Formula, Theory, Remark, Enthalpy of reaction at 298 K [kJ/mol]
ligand-exchange pathway from AlH2F + SiH4 to AlH3 + SiH3F in the gas phase, r2SCAN-D4//ωB97X-D3(BJ), not checked against measurements, 67.2